Calculated properties

Within ωB97M-V/SMD//B3LYP-D4, the transition state in the aqueous cleavage of the Ge-Ge bond of GeH3-GeH3 (a cluster model of germanium) by acid hydrolysis with H3O⁺ (3 further explicit waters, etchant at 1 mol/L, direct path with no adduct; at this point: Ge-O forms, Ge-Ge breaks and 2 H transfers) is found to have a Ge–Ge(leaving group) Wiberg bond index of 0.30, an IAO partial charge of the central Ge of 0.67 e, a q_IAO(leaving Ge) of 0.00 e and a WBI of the forming Ge–O bond of 0.39.